## BaSrLa₂Ag₈ (space group No. 71)
r2SCAN results
N(E) within ~0.4 eV of EF: 0.615 states/eV per atom